DFT results

porous OSG (SiCOH) with CH3/Si = 2/3 (Si₂₇C₁₈O₄₅H₅₄ cell), reaction Si-O + NH3 → Si-NH2 + H-O of one molecule with one Si-O bond, for one representative 1.63 Å Si–O bond, attacked Si coordinated by 4 O, leaving O by 2 Si, Si–O–Si angle 137° by r2SCAN+rVV10 (remark: not checked against measurements; the glass is a bond-switching model) => energy of the molecular precursor state relative to the gas-phase molecule plus the empty glass 0.14 eV
OSG (SiCOH) with one methyl group per Si atom (modeled as Si₂₂C₂₂O₃₃H₆₆), reaction Si-O + HF → Si-F + H-O of one molecule with one Si-O bond, scissile bond of 1.63 Å chosen to give a low-energy transition structure, attacked Si center bearing 3 O and 1 C, departing O 2-fold coordinated by Si with a bond angle of 132° by r2SCAN+rVV10 (remark: not checked against measurements; the glass is a bond-switching model) => energy of the molecular precursor state relative to the gas-phase molecule plus the empty glass -0.55 eV
SiO₂ in the amorphous state, reaction Si-O + CH3OH → Si-OCH3 + H-O of one molecule with one Si-O bond, for one representative 1.62 Å Si–O bond, attacked Si coordinated by 4 O, leaving O by 2 Si, Si–O–Si angle 142° by PBE0-D3(BJ) on r2SCAN+rVV10 geometries (remark: not checked against measurements; a learned potential made the glass) => energy of the molecular precursor state relative to the gas-phase molecule plus the empty glass -0.46 eV
hydrogenated amorphous Si network (H₁₂Si₁₀₈) in which 10% of the atoms are H, reaction Si-H + HF → Si-F + H2 of one molecule with one Si-H bond, at one 1.49 Å bond picked for a low transition state, with the attacked Si bonded to H at 1.49, H at 1.49, Si at 2.30 and Si at 2.30 Å, and the leaving H to Si at 1.49 Å, the 1st of 2 such by r2SCAN+rVV10 (remark: not checked against measurements; a learned potential made the glass; some cells of the glass have a lower form) => energy of the molecular precursor state relative to the gas-phase molecule plus the empty glass -0.42 eV
a-SiC:H with 42 at.% H (modeled as Si₄₀C₄₄H₆₀), reaction Si-C + NH3 → Si-NH2 + H-C of one molecule with one Si-C bond, at one 1.91 Å bond picked for a low transition state and for a low product, with the attacked Si bonded to 1 H and 3 C, and the leaving C to 1 H and 3 Si at angles of 101°, 103° and 131° to the bond by r2SCAN on r2SCAN+rVV10 geometries (remark: not checked against measurements; the glass is a bond-switching model) => energy of the molecular precursor state relative to the gas-phase molecule plus the empty glass 0.29 eV
a-SiCN:H with 39 at.% H (modeled as Si₃₆N₂₂C₂₈H₅₄), reaction Si-C + NH3 → Si-NH2 + H-C of one molecule with one Si-C bond, for one 1.96 Å Si–C bond selected for low transition-state energy, attacked Si coordinated by 1 N and 3 C, leaving C by 1 H and 3 Si, at 102°, 111° and 121° to the breaking bond by r2SCAN+rVV10 (remark: not checked against measurements; the glass is a bond-switching model) => energy of the molecular precursor state relative to the gas-phase molecule plus the empty glass -0.38 eV
H-free a-SiO_xC_y with 9 at.% C (cell composition Si₄₂C₁₀O₆₄), reaction Si-C + H2 → Si-H + H-C of one molecule with one Si-C bond, at one 1.98 Å bond picked for a low transition state and for a low product, with the attacked Si bonded to 3 O and 1 C, and the leaving C to 4 Si at angles of 108°, 108° and 120° to the bond by rev-vdW-DF2 on r2SCAN+rVV10 geometries (remark: not checked against measurements; the glass is a bond-switching model) => energy of the molecular precursor state relative to the gas-phase molecule plus the empty glass -0.14 eV
amorphous Si2N2O, reaction Si-O + H2 → Si-H + H-O of one molecule with one Si-O bond, at one 1.68 Å bond picked for a low product, with the attacked Si bonded to 3 O and 1 N, and the leaving O to 2 Si at an angle of 89° to the bond by r2SCAN on r2SCAN+rVV10 geometries (remark: not checked against measurements; a learned potential made the glass) => energy of the molecular precursor state relative to the gas-phase molecule plus the empty glass 0.43 eV
organosilicate glass (SiCOH) with CH2 as a quarter of its bridges (modelled as Si32C16O48H32), reaction Si-O + HCl → Si-Cl + H-O of one molecule with one Si-O bond, at one 1.62 Å bond picked as typical, with the attacked Si bonded to 4 O, and the leaving O to 2 Si at an angle of 144° to the bond by r2SCAN+rVV10 (remark: not checked against measurements; the glass is a bond-switching model) => energy of the molecular precursor state relative to the gas-phase molecule plus the empty glass -0.34 eV
MgSiO₃ in the amorphous state, reaction Si-O + NH3 → Si-NH2 + H-O of one molecule with one Si-O bond, for one representative 1.63 Å Si–O bond, attacked Si coordinated by 4 O, leaving O by 2 Si, Si–O–Si angle 125° by r2SCAN on r2SCAN+rVV10 geometries (remark: not checked against measurements; a learned potential made the glass; other bonds change too; the search is unsure in glasses with a metal) => energy of the molecular precursor state relative to the gas-phase molecule plus the empty glass -0.83 eV
amorphous SrTiO3, reaction Ti-O + H2O → Ti-OH + H-O of one molecule with one Ti-O bond, at one 1.76 Å bond picked for a low transition state, with the attacked Ti bonded to 5 O, and the leaving O to 1 Ti and 2 Sr at angles of 96° and 141° to the bond by r2SCAN+rVV10 (remark: not checked against measurements; a learned potential made the glass; other bonds change too; the search is unsure in glasses with a metal) => energy of the molecular precursor state relative to the gas-phase molecule plus the empty glass -0.63 eV
amorphous SiBCN with 8% H (modelled as Si28B24N54C8H10), reaction Si-C + H2 → Si-H + H-C of one molecule with one Si-C bond, at one 1.96 Å bond picked as typical, with the attacked Si bonded to 3 N and 1 C, and the leaving C to 1 B and 3 Si at angles of 80°, 108° and 134° to the bond by PBE0-D3(BJ) on r2SCAN+rVV10 geometries (remark: not checked against measurements; the glass is a bond-switching model; this glass's gap and easiest reactions may be those of defects) => energy of the molecular precursor state relative to the gas-phase molecule plus the empty glass 2.40 eV
PSG with a cation fraction P/(P + Si) of 1/9 (model Si₃₂P₄O₇₄), reaction P=O + HF → P(F)-OH of one molecule with one P=O bond, at one 1.45 Å bond picked for a low product, with the attacked P bonded to 4 O, and the double bond's O to 1 P by rev-vdW-DF2 on r2SCAN+rVV10 geometries (remark: not checked against measurements; the glass is a bond-switching model) => energy of the molecular precursor state relative to the gas-phase molecule plus the empty glass -0.55 eV
H-containing amorphous SiOCN (11 at.% H, simulated as Si₄₀O₄₀N₁₈C₁₀H₁₄), reaction Si-N + HCl → Si-Cl + H-N of one molecule with one Si-N bond, at one Si–N bond (1.69 Å) chosen for its low-lying transition state, where the attacked Si has 2 O and 2 N neighbors and the leaving N has 1 H and 2 Si, at 117° and 135° to the bond by r2SCAN+rVV10 (remark: not checked against measurements; the glass is a bond-switching model) => energy of the molecular precursor state relative to the gas-phase molecule plus the empty glass -0.56 eV
amorphous Si₃₀B₈O₇₂ (borosilicate glass, 4 B : 15 Si), reaction B-O + HF → B-F + H-O of one molecule with one B-O bond, for one 1.37 Å B–O bond chosen for a low-energy transition state, attacked B bonded to 3 O, leaving O bonded to 1 B and 1 Si with a bond angle of 124° by PBE0-D3(BJ) on r2SCAN+rVV10 geometries (remark: not checked against measurements; the glass is a bond-switching model) => energy of the molecular precursor state relative to the gas-phase molecule plus the empty glass -0.45 eV
amorphous Si4O5N2, reaction Si-O + H2O → Si-OH + H-O of one molecule with one Si-O bond, at one 1.64 Å bond picked for a low transition state, with the attacked Si bonded to 3 O and 1 N, and the leaving O to 2 Si at an angle of 94° to the bond by r2SCAN+rVV10 (remark: not checked against measurements; a learned potential made the glass) => energy of the molecular precursor state relative to the gas-phase molecule plus the empty glass -0.58 eV